Calculated properties

Task: estimate the ωB97M-V//ωB97X-D3(BJ) result for dissociative electron attachment to gas-phase SnF2I yielding SnFI⁻ + F (remark: not checked against measurements).
Answer: 0 K thermochemical threshold energy 1.41 eV

Task: estimate the PBE0-D3(BJ)//ωB97X-D3(BJ) result for the electron-induced loss of a singly charged hydrogen cation from gas-phase ZnH(OH) leaving neutral Zn(OH) and 2 free electrons (remark: not checked against measurements).
Answer: 0 K thermochemical threshold energy 16.96 eV

Task: estimate the B2GP-PLYP-D3(BJ)//ωB97X-D3(BJ) result for the gas-phase electron-impact dissociative ionization e + ReOCl3 → ReOCl2⁺ + Cl + 2e (remark: not checked against measurements; a ground state's spin is unsure).
Answer: 0 K thermochemical threshold energy 12.21 eV

Task: estimate the CCSD(T)//ωB97X-D3(BJ) result for V–H bond cleavage on electron attachment to gas-phase VH giving H⁻ and neutral V (remark: not checked against measurements; a ground state's spin is unsure).
Answer: 0 K thermochemical threshold energy 1.63 eV

Task: estimate the B2GP-PLYP-D3(BJ)//ωB97X-D3(BJ) result for the gas-phase DEA channel AlCl2(NSi2H6) + e⁻ → AlCl2 + NSi2H6⁻ (remark: not checked against measurements).
Answer: 0 K thermochemical threshold energy 1.93 eV

Q: What does r2SCAN-D4//ωB97X-D3(BJ) give for the gas-phase dissociative ionization e⁻ + Ir(iPr-amd) → Ir + iPr-amd⁺ (rearranged) + 2 e⁻ (iPr-amd: N,N'-diisopropylacetamidinato) (remark: not checked against measurements; includes a large, rough spin-orbit shift)?
A: The 0 K thermochemical threshold energy is 8.89 eV.

Q: What does r2SCAN-D4//ωB97X-D3(BJ) give for the gas-phase dissociative electron attachment e⁻ + CrOCl4 → CrCl4 + O⁻ (remark: not checked against measurements)?
A: The 0 K thermochemical threshold energy is 1.00 eV.

Task: estimate the ωB97M-V//ωB97X-D3(BJ) result for the gas-phase ion-pair formation e⁻ + Hf(MeCp)2Me(OMe) → Hf(MeCp)Me(OMe)⁺ + MeCp⁻ + e⁻ (remark: not checked against measurements).
Answer: 0 K thermochemical threshold energy 8.23 eV

Task: estimate the CCSD(T)//ωB97X-D3(BJ) result for the gas-phase dissociative electron attachment e⁻ + YCl2(OMe) → YCl(OMe)⁻ + Cl (remark: not checked against measurements).
Answer: 0 K thermochemical threshold energy 4.03 eV

Task: estimate the B2GP-PLYP-D3(BJ)//ωB97X-D3(BJ) result for the electron-induced loss of a singly charged hydrogen cation from gas-phase ReH4 leaving neutral ReH3 and 2 free electrons (remark: not checked against measurements; a ground state's spin is unsure).
Answer: 0 K thermochemical threshold energy 16.38 eV

Task: estimate the r2SCAN-D4//ωB97X-D3(BJ) result for the gas-phase dissociative electron attachment e⁻ + AsH2(NHMe) → AsH(NHMe)⁻ + H (remark: not checked against measurements).
Answer: 0 K thermochemical threshold energy 2.02 eV

Task: estimate the r2SCAN-D4//ωB97X-D3(BJ) result for the gas-phase dissociative electron attachment e⁻ + pyrimidine → C4H3N2⁻ (SMILES [c]1cncnc1) + H (remark: not checked against measurements).
Answer: 0 K thermochemical threshold energy 3.06 eV

Task: estimate the PBE0-D3(BJ)//ωB97X-D3(BJ) result for the gas-phase ion-pair formation e⁻ + GeI2 → GeI⁺ + I⁻ + e⁻ (remark: not checked against measurements).
Answer: 0 K thermochemical threshold energy 7.02 eV

Q: What does PBE0-D3(BJ)//ωB97X-D3(BJ) give for dissociative electron attachment to gas-phase GeCl3(OH) yielding Cl⁻ and GeCl2(OH) (remark: not checked against measurements)?
A: The 0 K thermochemical threshold energy is 0.29 eV.

Q: What does B2GP-PLYP-D3(BJ)//ωB97X-D3(BJ) give for the gas-phase ion-pair formation e⁻ + CH2BrI → CH2Br⁺ + I⁻ + e⁻ (remark: not checked against measurements)?
A: The 0 K thermochemical threshold energy is 7.76 eV.

Task: estimate the r2SCAN-D4//ωB97X-D3(BJ) result for the gas-phase dissociative electron attachment e⁻ + tmeda → (CH3)2NCH2CH2 + NMe2⁻ (parent molecule: tetramethylethylenediamine) (remark: not checked against measurements).
Answer: 0 K thermochemical threshold energy 2.45 eV

Q: What does ωB97M-V//ωB97X-D3(BJ) give for the gas-phase dissociative electron attachment e⁻ + iPr → C3H6 + H⁻ (parent molecule: isopropyl radical) (remark: not checked against measurements)?
A: The 0 K thermochemical threshold energy is 0.78 eV.

Q: What does PBE0-D3(BJ)//ωB97X-D3(BJ) give for the gas-phase dissociative electron attachment e⁻ + Si3Cl8 → Si(SiCl3)Cl2⁻ + SiCl3 (parent molecule: octachlorotrisilane) (remark: not checked against measurements)?
A: The 0 K thermochemical threshold energy is 0.10 eV.

Task: estimate the CCSD(T)//ωB97X-D3(BJ) result for dissociative electron attachment to gas-phase GaF3(CO) yielding F⁻ and GaF2(CO) (remark: not checked against measurements).
Answer: 0 K thermochemical threshold energy 2.21 eV

Task: estimate the CCSD(T)//ωB97X-D3(BJ) result for the gas-phase ion-pair formation e⁻ + CrO2Me2 → Cr(O)Me2⁺ + O⁻ + e⁻ (remark: not checked against measurements; some of this molecule's thresholds have a large triples correction; spin-contaminated).
Answer: 0 K thermochemical threshold energy 12.53 eV

Task: estimate the CCSD(T)//ωB97X-D3(BJ) result for the gas-phase dissociative electron attachment e⁻ + SiF2Cl → SiF2⁻ + Cl (remark: not checked against measurements).
Answer: 0 K thermochemical threshold energy 2.33 eV

Task: estimate the PBE0-D3(BJ)//ωB97X-D3(BJ) result for the gas-phase dissociative ionization e⁻ + TaCl4(NMe2) → TaCl3(NMe2) + Cl⁺ + 2 e⁻ (remark: not checked against measurements).
Answer: 0 K thermochemical threshold energy 16.75 eV

Task: estimate the ωB97M-V//ωB97X-D3(BJ) result for the electron-induced loss of a singly charged fluorine cation from gas-phase C2F3 leaving neutral C2F2 and 2 free electrons (parent molecule: trifluorovinyl radical) (remark: not checked against measurements).
Answer: 0 K thermochemical threshold energy 20.60 eV

Task: estimate the B2GP-PLYP-D3(BJ)//ωB97X-D3(BJ) result for dissociative electron attachment to gas-phase SiI3 yielding SiI2⁻ + I (remark: not checked against measurements).
Answer: 0 K thermochemical threshold energy -0.11 eV